Calculated properties

pristine (001) facet of m-HfO2, Ru atom (bonded to 10 C) of intact adsorbed RuCp2, at a coverage of 0.95/nm² / r2SCAN ΔSCF on r2SCAN+rVV10 geometries (remark: not checked against measurements; the surface is metastable, as it has a lower form; a bond of the surface opens; less sure for a transition metal in a compound) / core-level Ru 3d5/2 binding-energy shift (relative to Ru bonded to 10 C in gaseous RuCp2): 0.58 eV / initial-state part of the Ru 3d5/2 shift (relative to Ru bonded to 10 C in gaseous RuCp2): 1.64 eV / final-state (screening) part of the Ru 3d5/2 shift (relative to Ru bonded to 10 C in gaseous RuCp2): -1.06 eV
amorphous In-Zn oxide (In:Zn = 1:3), O atom (bonded to 1 In and 3 Zn; 3.11 Å from the defect) at interstitial H (charge -1; as a hydroxyl; nearest metals Zn at 2.5 Å, Zn at 2.6 Å, Zn at 2.7 Å, Zn at 2.7 Å and Zn at 2.8 Å) / HSE06 on r2SCAN geometries (remark: such values missed their lab check; a learned potential made the glass; it may ionize in a larger cell; metals trap two of the electrons, and in HSE06 such forms are almost never as stable as charge +1; includes a lasting rearrangement of the glass) / ¹⁷O quadrupolar coupling constant C_Q: 2.12 MHz
gas-phase oxidative addition Cu(hfac) + CH3CH2I → Cu(C2H5)(hfac)I, hfac: hexafluoroacetylacetonate / ωB97X-D3(BJ) / entropy change from separated reactants to the transition state on the singlet potential energy surface at 298 K and 1 bar: -173.1 J/(mol K) / ΔZPE‡ (singlet, relative to separated reactants): -0.2 kJ/mol
amorphous InGaZnO_x (In/Ga/Zn molar ratio 1/2/1), Ga atom (neighbours O at 1.84, 1.85 and 1.86 Å; H at 1.62 Å; nearest metal Zn at 3.00 Å; 1.62 Å from the defect) at an O vacancy holding two H (charge +2; as one H on metal and a hydroxyl; the missing O was bonded to 2 Ga and 1 Zn; nearest metals Ga at 1.7 Å, Zn at 2.1 Å, Ga at 2.9 Å, Ga at 3.1 Å and Zn at 3.3 Å) / LAK on r2SCAN geometries (remark: such values missed their lab check; a learned potential made the glass; includes a lasting rearrangement of the glass) / ⁷¹Ga NMR quadrupolar coupling parameter C_Q: 11.9 MHz / EFG tensor asymmetry: 0.86
pristine Si(100) in the p(2×2) asymmetric-dimer structure, band of the rock of CH3 bonded to Si (the 3rd highest in wavenumber of 3 such; one mode per cell) at the reacting site after the step SiMe3(NMe2) → SiMe3* + NMe2*, 1.2 nm² supercell / rev-vdW-DF2 (remark: the product may have lower forms) / harmonic frequency: 669 cm⁻¹
amorphous InGaZnO_x (In/Ga/Zn molar ratio 1/3/6), O atom (bonded to 2 Ga and 1 Zn at 1.84 to 2.09 Å), non-defective cell, melt-quench realization 7 / r²SCAN (remark: such values missed their lab check; a learned potential made the glass) / ¹⁷O quadrupolar coupling constant C_Q: 5.60 MHz / EFG tensor asymmetry: 0.56
half-monolayer O on Mo(110), (2×1) structure with O in threefold-coordinated hollow sites, one impact of a neutral 50 eV Ar atom, incident at 55° from the normal, on a line that passes 1.28 Å from O 1.1 Å above the top and 1.56 Å from Mo at the top, slab at 0 K / r2SCAN molecular dynamics (remark: not checked against measurements; one trajectory, not a mean) / exit energy of the reflected Ar: 24.72 eV / energy ratio E_1/E_0 of the scattered Ar projectile: 49.4 % / θ_f (scattered Ar, from normal): 54 deg / scattering angle of reflected Ar relative to the incident direction: 72 deg
(0001) surface of GaN, three quarters of its topmost gallium atoms capped by OH and the remainder by H2O, following adsorption of 1.0 HF per square nanometer, surface unit cell of 1.05 nm² / r2SCAN+rVV10 (remark: a rebuilt layer, which a real surface needn't reach; the polar slab has an unscreened field; the starting surface has a lower form) / N_broken (back bonds, per cell): 8
antipolar orthorhombic (Pbca) HfO2 co-doped with 6.25 cat.% La and 6.25 cat.% Nb, lattice-matched to the polar phase's (001) plane under +2% biaxial strain, own minimum-energy orientation, cation disorder from a single Hf28La2Nb2O64 SQS / GGA-PBEsol (remark: not checked against measurements) / relative energy with respect to the ferroelectric Pca2_1 film: -15.7 meV per formula unit
transition state of the gas-phase silylation Co(EtCp)2 + SiH4 → Co(EtCp)(SiH3) + EtCpH, doublet path; EtCpH: 1-ethylcyclopentadiene / ωB97X-D3(BJ) / imaginary frequency magnitude: 1035 cm⁻¹ / Co–H distance for the extra bond between the two reactants: 1.59 Å / Mayer bond order of the additional Co–H bond between the two reactants: 0.41 / Hirshfeld partial charge summed over the first reactant's atoms: 0.07 e / integrated spin density on the atoms of reactant 1: 1.06
gas-phase protolysis MnCp2 + HCl → MnCpCl + CpH / transition-state theory with Eckart tunneling on ωB97M-V//ωB97X-D3(BJ) (remark: this method missed its lab check on rates; a ground state's spin is unsure; a lower saddle may exist) / decadic logarithm of the fraction of reactive collisions in the infinite-pressure limit at 100 °C: -5.4 / decadic logarithm of the fraction of reactive collisions in the infinite-pressure limit at 200 °C: -5.1 / decadic logarithm of the fraction of reactive collisions in the infinite-pressure limit at 300 °C: -4.8 / decadic logarithm of the fraction of reactive collisions in the infinite-pressure limit at 400 °C: -4.6
thermal ALD of CuAl on Al/Cu-terminated η2-CuAl(001) (axes b < c < a) from [Cu(Me-amd)]2, then AlI3, then H2, doses: 10 Pa for 2 s then 100 Pa for 10 s then 100 Pa for 10 s, with 5 s purges, Me-amd: N,N'-dimethylacetamidinate / a mean-field microkinetic model on rev-vdW-DF2 (worse than guessing on published processes) (remark: this model missed its lab check; growth from the precursor alone may be false; the precursor already loosens a ligand as it lands; the model has no sink for the precursor's carbon, so any that stays limits growth; no growth of CuAl, with solid C favoured; that may be false, as this functional puts deposition too far uphill) / net Al loading per cycle at T = 100 °C: 0.00 atoms/nm² / net Cu loading per cycle at T = 100 °C: 0.00 atoms/nm²
solid Fe(C6H8P)(C5H5) (C6H8P has SMILES PCc1cc[cH-]c1), molecular crystal, space group P21/c, Z = 4 in the primitive cell / r2SCAN-D4//rev-vdW-DF2 (remark: the same calculation in rev-vdW-DF2 missed its lab check on differences between like compounds) / energy of sublimation in the static-lattice approximation: 86.7 kJ/mol / heat of sublimation at 298 K: 81.8 kJ/mol / D4 London dispersion contribution to the sublimation energy (no vibrations): 54.6 kJ/mol
gas-phase dissociation VH(NHMe)3⁺ → V(NHMe)3⁺ + H / ωB97M-V//ωB97X-D3(BJ) (remark: not checked against measurements; unsure, as CCSD(T) disagrees) / energy of dissociation at 0 K: 2.17 eV
MgO in Fm-3m, Ga on Mg's site next to N on O's site, charge -1, spin 1/2, about C4v symmetry, nucleus: N with 1 Ga at 1.90 Å and 5 Mg at 2.08 to 2.10 Å, part of the defect, 1.9 Å from the atom with the most spin / r2SCAN on HSE06 geometries (remark: this charge is never the stable one) / ¹⁴N quadrupole coupling constant e²qQ/h: 1.53 MHz / Voronoi spin population of the atom: 0.067 electrons
IrAl in Pm-3m, Ti migration by the vacancy mechanism, on Ir's site, paired with a vacancy of Ir / optB86b-vdW on r2SCAN geometries (remark: not checked against measurements; an upper bound; activation energies built on it missed their lab check) / activation energy for migration in three dimensions: 4.50 eV / maximum saddle-point energy of the dopant-moving jumps, with the lowest dopant–vacancy pair as zero: 2.28 eV
the aqueous cleavage of the Si-O bond of Si(OSiH3)(CH3)2-OSiH3 (a cluster model of a low-k organosilicate) by water (helped by NH3), 3 further explicit waters, etchant at 1 mol/L, associative path / ωB97M-V/SMD//B3LYP-D4 (remark: this method missed its lab check) / Gibbs free energy of the reactant complex relative to the separated reactants at 25 °C: 33.7 kJ/mol / relative Gibbs energy of TS1 (Si-O bond forming and H transfer, 25 °C, separated reactants taken as zero): 78.1 kJ/mol / Gibbs free energy of the intermediate (adduct) relative to the separated reactants at 25 °C: 75.3 kJ/mol / G(TS2) − G(separated reactants) for the Si–O bond-breaking step at 25 °C: 87.5 kJ/mol / ΔG(separated reactants → product complex) at 25 °C: 36.0 kJ/mol
HO2⁻-mediated oxidation of the Si-Si bond of SiH3-SiH3 (cluster model for Si) in water, 1 M etchant solution, multistep oxidation mechanism, no additional H₂O modeled explicitly / r2SCAN-D4/SMD//B3LYP-D4 (remark: this method missed its lab check; the change with temperature is unreliable; with so few waters the barrier may be far off) / log10 of the Eyring rate constant per bond (s⁻¹) at 80 °C and 1 M etchant: 7.7
aqueous SiH2(GeH3)-GeH3 + HF2⁻ reaction (Si–Ge cleavage, SiGe cluster model), associative pathway, 2 additional explicit waters, etchant concentration 1 mol/L / ωB97M-V/C-PCM//B3LYP-D4 (remark: this method missed its lab check) / Gibbs free energy of the reactant complex relative to the separated reactants at 25 °C: 35.8 kJ/mol / activation free energy from the separated reactants to the first transition state (Si–F bond formation) at 25 °C: 57.3 kJ/mol / Gibbs free energy of the first intermediate (adduct) relative to the separated reactants at 25 °C: 50.1 kJ/mol / free energy of intermediate 2, with the bond cleaved and a new group on the centre, relative to the isolated reactants at 25 °C: 71.7 kJ/mol / free energy of TS3 with respect to the isolated reactants at 25 °C for Si–F bond formation with 2 hydrogen transfers: 83.6 kJ/mol / ΔG(separated reactants → product complex) at 25 °C: -51.2 kJ/mol
amorphous phase of Hf2Si2O5N2, reaction Si-O + H2 → Si-H + H-O of one molecule with one Si-O bond, at one 1.59 Å bond picked as typical, with the attacked Si bonded to 2 O and 2 N, and the leaving O to 1 Si and 1 Hf at an angle of 171° to the bond / r2SCAN on r2SCAN+rVV10 geometries (remark: not checked against measurements; a learned potential made the glass; the search is unsure in glasses with a metal) / relative energy ΔE of the reactant complex (free gas + empty glass = 0): -0.17 eV
zinc blende gallium phosphide in #216, hydrogen interstitial defect neighboring a magnesium dopant on a gallium site, charge -1, spin 1/2, about Cs symmetry, nucleus: Ga with 4 P at 2.35 to 2.36 Å, 3.87 Å from the atom with the most spin / HSE (remark: this charge is never the stable one; the isotropic part lacks core polarization) / ⁶⁹Ga principal hyperfine coupling constant (smallest in magnitude): 120 MHz / intermediate-magnitude principal value of the ⁶⁹Ga hyperfine tensor: 122 MHz / ⁶⁹Ga A-tensor eigenvalue of largest magnitude: 136 MHz
Zn2SnO4 (P4122) with 25% of the Sn sites occupied by Mo (3.1×10²¹ cm⁻³), neutral dopants in a periodic supercell, undoped r2SCAN lattice parameters, without SOC / TASK on r2SCAN geometries (remark: not checked against measurements) / mean energy of the majority-spin Mo d level in the conduction band above the valence band edge: 6.27 eV / E_d,min − E_V for the majority-spin Mo d level in the conduction band: 5.39 eV / top of the Mo d level for majority spin inside the conduction band, VBM-referenced: 6.90 eV / fractional occupation of the majority-spin Mo d level in the CB: 0.0 % / fraction on Mo of the Mo d level in the majority-spin conduction band: 45 %
antiferrodistortive STO, osmium dopant on a titanium site, charge 0, spin 1, about C1 symmetry, nucleus: Os with 6 O at 1.93 to 2.00 Å, part of the defect and with the most spin / DD-PBE0 on HSE06 geometries (remark: transition-metal guests' couplings missed their lab check; some of the distortion may be the host's own; the orbital term is left out, and may be large; the isotropic part lacks core polarization) / dipolar hyperfine coupling constant T of ¹⁸⁹Os (A_∥ = A_iso + 2T): 37.4 MHz
a free-standing (100) film of 6 cation layers cut from non-polar orthorhombic (Pbcn) ZrO2, indexed on a 5.0 × 5.6 × 5.2 Å cell, in-plane lattice relaxed, with areas as cut, bare / r2SCAN on r2SCAN+rVV10 geometries (remark: not checked against measurements; the Pbcn crystal isn't quite a minimum; the film left that phase as it relaxed, and what it became depends on the search) / slab energy in excess of the bulk crystal divided by the total area of both surfaces: 1.225 J/m^2 / excess energy over the monoclinic bulk crystal (space group P21/c): 496.7 meV per cation / unsigned vacuum potential jump ΔV_vac between opposite faces: 0.00 eV
wurtzite InN in P63mc, Au on In's site / HSE (remark: this method missed its lab check) / q_max (stable charge states): 2 e / lower end of the stable charge-state range: 0.00 e
α-cristobalite SiO2(101) slab bearing 4.9 single silanols (≡Si-OH) per square nanometer of surface, band of the O-H stretch of OH bonded to Si (one mode per cell) at the reacting site after the step O-H* + SiH2I2 → O-SiH2I* + HI, 1.6 nm² supercell / GGA-PBEsol (remark: not checked against measurements; the product may have lower forms) / integrated IR absorption intensity per cell, polarised along the surface normal: 37 km/mol
protonolysis reaction SiHClF2(g) + HF(g) → SiHF3(g) + HCl(g) / transition-state theory with Eckart tunneling on PBE0-D3(BJ)//ωB97X-D3(BJ) (remark: the same calculation in ωB97M-V missed its lab check on rates) / log10 rate constant (cm3 molecule-1 s-1, 100 °C, high-P limit): -26.6 / log10 rate constant (cm3 molecule-1 s-1, 200 °C, high-P limit): -23.8 / log10 rate constant (cm3 molecule-1 s-1, 300 °C, high-P limit): -21.9 / log10 rate constant (cm3 molecule-1 s-1, 400 °C, high-P limit): -20.6
Re interstitial inside the layer of free-standing monolayer 2H-MoS2 / dielectric-dependent range-separated hybrid r2SCAN / q at E_F = E_VBM + E_g/2: 0.00 e / upper end of the range of stable charges: 1 e / lowest accessible stable charge state q: -1 e
amorphous InZnO_x (In/Zn = 5/1), In atom (neighbours O at 2.04, 2.10, 2.12, 2.13 and 2.15 Å; nearest metal In at 3.19 Å; 2.6 Å from the defect) at interstitial H (charge +1; as a hydroxyl; nearest metals In at 2.6 Å, In at 2.8 Å, In at 2.9 Å, In at 2.9 Å and In at 3.1 Å) / r²SCAN (remark: not checked against measurements; a learned potential made the glass; without the cell's charged background, about 0.2 eV higher per unit of positive charge; with the core hole its sign may differ) / initial-state In 1s core-level binding energy shift relative to the In average in the defect-free film: -0.05 eV / initial-state ΔBE(In 1s) vs. the same atom without the defect: 0.45 eV
orthorhombic nickel monosilicide (NiSi) in #62, unsupported (010) film with a thickness of 0.67 nm, made, slab of 4 atomic layers, ordered Cl adlayer (3.5 atoms/nm²) on the top surface / r²SCAN (remark: not checked against measurements) / surface binding energy per adsorbed Cl atom with respect to ½ Cl2 (negative if favourable, not ZPE-corrected): -2.27 eV
HZO (HfZrO4) in #7, tungsten dopant on a hafnium site neighboring a silicon dopant on a hafnium site, polar orthorhombic phase, Hf and Zr in alternate (001) planes, charge -1, spin 3/2, about C1 symmetry, nucleus: W with 6 O at 2.06 to 2.18 Å, part of the defect and with the most spin / HSE (remark: transition-metal guests' couplings missed their lab check; much of the isotropic part may be the PAW potential's error; the PAW potential made test molecules' isotropic parts too large; the orbital term is left out, and may be large; the isotropic part lacks core polarization; in a test radical the isotropic part was over 25% off the all-electron value) / A_iso(¹⁸³W): -128 MHz
amorphous InZnO_x (In/Zn = 1/2), O atom (bonded to 2 In and 2 Zn; 3.28 Å from the defect) at an O vacancy (charge 0; the missing O was bonded to 2 In and 1 Zn; nearest metals In at 1.6 Å, Zn at 1.6 Å, In at 2.1 Å, Zn at 2.9 Å and Zn at 3.2 Å) / LAK on r2SCAN geometries (remark: such values missed their lab check; a learned potential made the glass) / ¹⁷O quadrupolar coupling constant C_Q: -2.97 MHz